| compound | space group | case | theory | remark | result |
|---|---|---|---|---|---|
| Ti4AgIn3 | Fmmm | Cd substituting for In (next to 4 Ag and 8 Ti), 1 in 12 | HISS | - | DOS near EF (about ±0.4 eV) 0.627 states/eV per atom |
| Ti4Co7Ge6 | Im-3m | neutral O interstitial, 34-atom cell | r2SCAN | doubtful: the average over energy may be far from the value at the Fermi level itself, and can even change the other way | DOS near EF (about ±0.4 eV) 0.700 states/eV per atom |
| Pd2Te3 | P-3m1 | neutral Te interstitial, 30-atom cell | HSE06 | - | DOS near EF (about ±0.4 eV) 0.442 states/eV per atom |
| Nb14WPt | Cmmm | V_Nb⁰ defect (site 3 of 6), 32-site supercell | r²SCAN+D3(BJ) | - | DOS near EF (about ±0.4 eV) 0.976 states/eV per atom |
| Ca6Mg5Al | C2/m | V_Mg⁰ defect (site 3 of 3), 24-site supercell | HSE06 | - | DOS near EF (about ±0.4 eV) 0.598 states/eV per atom |
| GdCo2Si2 | I4/mmm | Co_Si⁰ defect, 40-site supercell | r2SCAN | - | DOS near EF (about ±0.4 eV) 0.521 states/eV per atom; degree of spin polarisation around EF -5.17 %; net μ_spin per cell 2.03 μ_B; largest on-site spin moment 7.160 μ_B |
| Zr2Ir3PtSi4 | P-4m2 | - | HSE06 | - | DOS near EF (about ±0.4 eV) 0.273 states/eV per atom |
| Ti3Ta2Nb2N7 | Cm | neutral Ta vacancy (site 1 of 2), 42-atom cell | HSE03 | - | DOS near EF (about ±0.4 eV) 0.331 states/eV per atom |
| Ca3Ga4Al2 | C2/m | - | r²SCAN+SOC | - | DOS near EF (about ±0.4 eV) 0.358 states/eV per atom |
| Ba3CaIr2O9 | P-3m1 | - | r2SCAN | - | DOS near EF (about ±0.4 eV) 0.260 states/eV per atom; degree of spin polarisation around EF -53.65 %; largest on-site spin moment 0.942 μ_B |
| Mg2Pd9In | P4/mmm | Ag substituting for In, 1 in 4 | PBEsol | - | DOS near EF (about ±0.4 eV) 0.842 states/eV per atom |
| Ag3Cu2Al | P3m1 | - | r2SCAN | - | DOS near EF (about ±0.4 eV) 0.272 states/eV per atom |